Calculated properties

Q: What does HSE06 ΔSCF on r²SCAN geometries give for the vacancy-F pair (V_Cd–F_Te) in zinc-blende cadmium(II) telluride (charge +1, atom: Cd with 1 F at 2.20 Å and 3 Te at 2.80 to 2.92 Å, 2.2 Å from the defect) (remark: such values missed their lab check, which had only other elements)?
A: The EB(Cd 3d) − EB(Cd 3d, perfect crystal) is 0.27 eV.

Task: estimate the r²SCAN result for heavily doped GaAs (F-43m) with 3.12% substitution of Ga by Al ([Al] = 6.9×10²⁰ cm⁻³) (periodic neutral impurities, r2SCAN lattice of the undoped host, spin-orbit coupling neglected) (remark: the same calculation in HSE06 missed its lab check).
Answer: calculated dopant-induced band-gap change ΔEg between host-derived band edges 0.044 eV

Task: estimate the r²SCAN+rVV10//rev-vdW-DF2 result for cleavage of SiH₃Cl* into SiH₃* and Cl* on CoSi(100) with Co/Si termination and 1.9 preadsorbed Cp per nm² (slab area 1.56 × 10⁻¹⁴ cm² per cell) (remark: not checked against measurements; it may split as it lands; the slab's lower magnetic state isn't used).
Answer: ΔE_rxn (species adsorbed separately) -0.14 eV

Task: estimate the DD-r²SCAN result for Re on In's site in bixbyite In2O3 (Ia-3) (on the In site with 6 O neighbours at a mean 2.19 Å, net spin 0 μB at charge +4 and 1 μB at charge +3) (remark: the host also self-traps holes; such barriers missed their lab check, and real ones can be far lower).
Answer: classical hole capture barrier at charge +3 from the configuration coordinate diagram 0.01 eV and ΔEb for h⁺ capture (Marcus), initial charge state +3 0.01 eV